Computed values

## Ag4VO4 (I-4), under biaxial strain of -0.5% in the (100) plane
DFT-PBE results
total energy per atom referenced to zero strain: 0.198 meV/atom
mean in-plane normal stress in the tension-positive convention: -0.385 GPa